First-principles data

At the DD-r2SCAN level, a P-on-Ga substitution (P_Ga) in cubic GaAs (M_tot = 1 μ_B at q = +1, M_tot = 0 μ_B at q = 0, metastable state at q = 0) (remark: the same atoms are lower as another defect; such values missed their lab check) shows a spectral width of the emission at T = 0 K (e⁻ capture, initial q = +1) of 0.12 eV and a PL band width W(0 K) for hole capture by the 0 state of 0.12 eV.
At the DFT-r2SCAN level, an O atom (bonded to 1 Ga and 2 Zn; to 1 In, 1 Ga and 2 Zn without the defect; 2.64 Å from the defect) at interstitial H (charge +1; as a hydroxyl; nearest metals Zn at 2.4 Å, Zn at 2.5 Å, In at 2.6 Å, Zn at 2.7 Å and Zn at 3.0 Å) in a-In–Ga–Zn–O with cation ratio In:Ga:Zn = 1:3:2 (remark: not checked against measurements; a learned potential made the glass; without the cell's charged background, about 0.2 eV higher per unit of positive charge; with the core hole its sign may differ) shows an initial-state contribution to the O 1s binding energy shift from the average over O atoms in the defect-free film of -0.20 eV and an initial-state O 1s core-level shift (CLS) from the same atom's binding energy in the pristine structure of 0.00 eV.
At the DFT (LDA) level, polar o-Hf0.5Zr0.5O2 with 3.12% of the cations replaced by Ba and 1.56% of the O sites left vacant as compensation ((111) film, in-plane biaxial strain -3%, a single quasi-random Zr16Hf15BaO63 configuration) (remark: not checked against measurements) shows a lattice constant a of 5.150 Å, a lattice constant b of 4.949 Å and a c-axis lattice parameter of 4.983 Å.
At the r2SCAN-D4//ωB97X-D3(BJ) level, the gas-phase ion-pair dissociation e⁻ + TaCl5(PH3) → TaCl4(PH3)⁺ + Cl⁻ + e⁻ (remark: not checked against measurements) shows a 0 K thermochemical threshold energy of 6.89 eV.
According to DFT-HSE06, Al on W's site in a stack of monoclinic HfO2(010) between W(110) electrodes with 5.6 more O per nm² (in the electrode's outer plane at interface 1, at a site bonded to 1 O + 10 W, 9.4×10¹³ per cm²) (remark: one site in one model; only its sign was checked against measurements) has a change in electron barrier height, ΔΦB,n (positive = higher EWF) of -0.02 eV.
At the scalar-relativistic MP2 level, an isolated neutral S–Ca atom pair (lowest-energy state found, with respect to the isolated atoms) (remark: not checked against measurements; less sure, as one determinant describes the pair poorly) shows a potential energy of interaction with the atoms 1.3 Å apart of 23.67 eV.
At the DFT-HSE06 level, wz-ZnO with Si and compensating vacancies on 4.17% and 4.17% of the cation lattice sites, respectively (0 GPa, Zn44Si2O48 quasirandom supercell, single configuration) (remark: the same calculation in r2SCAN+rVV10 missed its lab check) shows an ε∞,⊥ of 3.58 and an ε∞,∥ of 3.63.
At the RPBE//r2SCAN+rVV10 level, the reaction H* + H* → H2(g) (recombinative desorption) at the two atoms of one dimer (Si-H and Ge-H) on otherwise clean Si0.5Ge0.5(001)-2×1 with its in-plane lattice constant fixed to that of Si (strain −2.0%) (A = 2.36 nm² per surface cell) (remark: not checked against measurements; one random arrangement of the alloy; other bonds change too; the reference surface relaxed to a lower form; the surface rearranged as it relaxed) shows a reaction energy to the separated products of 1.16 eV, a reaction energy ΔE before by-product desorption, products adsorbed of 1.19 eV and an energy needed to release the adsorbed product into the gas phase of -0.03 eV.
According to detailed balance with unit sticking on rev-vdW-DF2, atomic Cl adsorbed on Ni(111) (remark: this method missed its lab check on binding energies) has a log10 of the rate constant for desorption in s⁻¹ at 200 °C of -24.0, a log10 of the rate constant for desorption in s⁻¹ at 300 °C of -17.3 and a log10 of the rate constant for desorption in s⁻¹ at 400 °C of -12.6.
At the optB88-vdW//r2SCAN+rVV10 level, ethanethiol adsorbed on bare Mo(110) (1.12 nm² cell) (remark: not checked against measurements) shows an E_ads of the molecule (negative = bound) of -1.69 eV.
At the HSE06 (relaxed in HSE06) level, interstitial O in amorphous In2O3 (at a site where it rests at charge 0 as a peroxide ion, with O bonded to In at 2.15 Å, In at 2.40 Å, and O bonded to In at 2.20 Å, In at 2.23 Å, In at 2.26 Å) (remark: a learned potential made the glass; not checked against measurements, and a related check on crystals missed; one site in one model) shows a (0/-) thermodynamic transition level below the conduction band edge of -0.09 eV, a (-/2-) thermodynamic transition level below the conduction band edge of 0.94 eV, a (0/2-) thermodynamic transition level above the valence band edge of 1.58 eV, a (0/-) thermodynamic transition level above the valence band edge of 2.10 eV and a (-/2-) thermodynamic transition level above the valence band edge of 1.07 eV.
According to HSE06 ΔSCF on r2SCAN+rVV10 geometries, an F atom (bonded to Hf of the surface) of reacted SiF4 (split into F3Si (on Hf and O) and F (on Hf)) on bare monoclinic HfO2(-111) (coverage 0.76 per nm²) (remark: its lab check passed, but had no case like this; other products may be lower) has a F 1s binding energy (referenced to the vacuum level of the adsorbate-free surface, calibrated to one measured line) of 689.16 eV.
At the r2SCAN-D4//ωB97X-D3(BJ) level, the gas-phase dissociative electron attachment e⁻ + CF3CH=CF2 → CF2=CH⁻ + CF3 (parent molecule: 1,1,3,3,3-pentafluoropropene) (remark: not checked against measurements) shows a 0 K thermochemical threshold energy of 2.72 eV.
According to HSE06 on r2SCAN geometries, an O atom (bonded to 1 In and 2 Ga; to 2 In and 2 Ga without the defect; 2.99 Å from the defect) at interstitial H (charge -1; as a hydroxyl; nearest metals Ga at 2.4 Å, Ga at 2.5 Å, Ga at 2.5 Å, Ga at 2.8 Å and In at 2.9 Å) in non-crystalline In-Ga oxide of metal composition In:Ga = 1:1 (remark: such values missed their lab check; a learned potential made the glass; it may ionize in a larger cell; metals trap two of the electrons, and in HSE06 such forms are almost never as stable as charge +1; includes a lasting rearrangement of the glass) has a ¹⁷O QCC (C_Q) of 4.81 MHz.
According to ωB97M-V without VV10//ωB97X-D3(BJ), gaseous Mo(CO)5(N2) (name: pentacarbonyl(dinitrogen)molybdenum) has a dipole moment of 1.95 D.
At the rev-vdW-DF2//r2SCAN+rVV10 level, an otherwise bare NiSi(010) slab (Pnma, with b the smallest lattice parameter) carrying 3.5 I adatoms per nm² (surface area of 1.13 nm² per cell) (remark: a rebuilt layer, which a real surface needn't reach; the starting surface has a lower form) shows an electron work function of 4.72 eV and a shift in work function (ΔΦ) caused by the surface modification of -0.15 eV.
According to ωB97X-D3(BJ), gaseous SiCpMe3 (name: (cyclopentadienyl)trimethylsilane) has a min. Si-C distance (centre to ligand) of 1.873 Å, a longest center-to-ligand Si–C distance of 3.575 Å, a narrowest C–Si–C angle of 109 deg, a largest angle subtended at Si by two C atoms of 110 deg, a smallest C–Si–Cp bond angle of 86 deg and a greatest angle between the Si–C and Si–Cp vectors of 119 deg.
At the HSE06 on r2SCAN geometries level, an In atom (bonded to 6 O at 2.08 to 2.50 Å) in amorphous In-Zn oxide (In:Zn = 1:1) (defect-free, quenched sample 2) (remark: such values missed their lab check, which had only other elements; a learned potential made the glass) shows an indium-115 quadrupolar coupling C_Q of -264 MHz.
At the DFT-HSE06 level, wurtzite AlN containing 29.2 at.% scandium relative to total cations (σ = 0, monodomain, single SQS configuration, Al34Sc14N48) shows a piezoelectric coefficient d33 of 17.2 pm/V, a piezoelectric coefficient d31 of -6.3 pm/V, a piezoelectric coefficient d15 of -2.4 pm/V and an effective thin-film piezoelectric constant d33,f, clamped in plane, along c of 10.04 pm/V.
At the ωB97M-V//ωB97X-D3(BJ) level, gaseous SiCl2(OtBu) (name: (tert-butoxo)dichlorosilicon) (remark: not checked against measurements) shows an IP_vert of 8.21 eV, an adiabatic IE of 6.83 eV, a vertical electron affinity (VEA) of 1.37 eV, an electron affinity (adiabatic) of 2.56 eV and an anion vertical electron detachment energy (VEDE) of 3.46 eV.
At the LAK on r2SCAN geometries level, an In atom (bonded to 5 O at 2.03 to 2.30 Å) in a-In–Ga–Zn–O with cation ratio In:Ga:Zn = 3:1:2 (sample 5, generated by quenching, no defect introduced) (remark: such values missed their lab check, which had only other elements; a learned potential made the glass) shows an indium-115 quadrupolar coupling C_Q of 144 MHz.
At the binary-encounter-Bethe (BEB) theory on Hartree-Fock orbitals with an ωB97M-V threshold level, gaseous SbHCl (name: chlorohydridoantimony) (remark: not checked against measurements) shows a total electron-impact ionization cross section at 70 eV of 8.25 Å², a total electron-impact ionization cross section at 100 eV of 7.62 Å², a total electron-impact ionization cross section at 200 eV of 5.60 Å², a total electron-impact ionization cross section at 500 eV of 3.09 Å² and a total electron-impact ionization cross section at 1000 eV of 1.83 Å².
According to r2SCAN with spin–orbit coupling, tr6-CaGe2 (structure optimized with r2SCAN) has an average Fermi velocity of 4.60 ×10⁵ m/s.
According to optB88-vdW//rev-vdW-DF2, the reaction cyclo[CH(O)CHCHCHCH]* + O* → cyclo[CCHCH(O)CHCH]* + OH* on W(110) (remark: not checked against measurements) has a ΔE_rxn (species adsorbed separately) of 1.12 eV.
According to DFT-HSE06, fluorine substituting for oxygen in amorphous indium zinc oxide with In:Zn = 1:5 (3-site mean, cations around the defect anion: 2 In and 1 Zn, EC − EF = 0, ref. ½F2 and ½O2) (remark: a learned potential made the glass; not checked against measurements) has a defect formation energy E^f[X^q] for q = +1 of -1.55 eV.
At the ωB97X-D3(BJ) level, the homogeneous gas-phase reaction in which Si(CH3)3(N(CH3)2) exchanges a ligand with Zn(C2H5)2 to yield Si(CH2CH3)(CH3)2(N(CH3)2) and Zn(C2H5)(CH3) shows a Si-C distance (new bond, first product) of 1.88 Å, a MBO(Si–C) for the new bond in the first product of 1.08, a Hirshfeld partial charge on the Si atom of the first product of 0.41 e, a length of the new zinc–carbon bond in the second reaction product of 1.94 Å, a second-product Mayer bond order for the newly created Zn–C bond of 1.01 and a charge on the zinc centre in the second product by Hirshfeld partitioning of 0.48 e.
At the rev-vdW-DF2 level, CH3CH* on Rh(111) (remark: some starts fell apart, so it may be short-lived) shows a Bader charge on the adsorbate (net) of -0.17 e, a work-function difference between the surface with and without the adsorbate, one adsorbate per 1.01 nm² of -0.51 eV and a harmonic ν_max of the adsorbate of 3006 1/cm.
According to transition-state theory on rev-vdW-DF2//r2SCAN+rVV10, the reaction AcOH → C2H3O2* + H* (by C-H scission; AcOH = acetic acid) on clean copper (111) surface (at a gas pressure of 10 Pa, in a 0.88 nm² simulation cell) (remark: this method missed its lab check on sticking probabilities; assumes that the H is carried off; with estimated vibrations) has a log₁₀ of the net reaction rate per surface site (s⁻¹) at 150 °C, side reactions ignored of -8.2, a log₁₀ of the net reaction rate per surface site (s⁻¹) at 250 °C, side reactions ignored of -6.5, a log₁₀ of the net reaction rate per surface site (s⁻¹) at 350 °C, side reactions ignored of -5.2 and a log₁₀ of the net reaction rate per surface site (s⁻¹) at 450 °C, side reactions ignored of -4.3.
At the PBE0-D3(BJ)//ωB97X-D3(BJ) level, the reaction InBr2(g) + e⁻ → InBr⁻(g) + Br(g) (remark: not checked against measurements) shows a 0 K thermochemical threshold energy of 0.94 eV.
According to DFT-r2SCAN, a Sb-on-P substitution (Sb_P) in zinc blende BP (space group No. 216) (charge state q = 0) has a distance between Sb and its 4 nearest B neighbours of 2.17 Å and a stretching force constant between antimony and each of its 4 nearest boron atoms of 11.3 eV/Å².
At the rev-vdW-DF2 level, CHCC adsorbed on the Si/Ti termination of Ti5Si3(0001) (remark: this method missed its lab check; the program warned about an electronic state) shows a formation energy ΔEf with respect to gaseous CH4 and H2 of 2.66 eV.
At the RPBE//rev-vdW-DF2 level, SiOC(CH3)(CHC(CH3)(O)) on the (0001) surface of ruthenium (remark: the same calculation in rev-vdW-DF2 missed its lab check; some starts fell apart, so it may be short-lived) shows a formation energy referenced to gas-phase CH4, H2O, SiH4 and H2 of 5.46 eV.